First-principles data

Q: What does rev-vdW-DF2 give for cyclo[C(CH2CH3)(Si)CHCHCHCH] adsorbed on the mixed Ru/Si-terminated (110) surface of CsCl-type RuSi?
A: The shortest bond from adsorbate Si to surface Ru is 2.39 Å, the shortest bond from adsorbate Si to surface Si is 2.44 Å, the shortest bond from adsorbate C to surface Ru is 2.27 Å, the longest C-C bond length within the adsorbate is 1.56 Å and the C-Si bond length within the adsorbate is 1.98 Å.

Q: What does vdW-DF2 give for SiF2 on clean Ru(0001) (undissociated, 0.99 molecules/nm²)?
A: The shortest bond from adsorbate Si to surface Ru is 2.43 Å.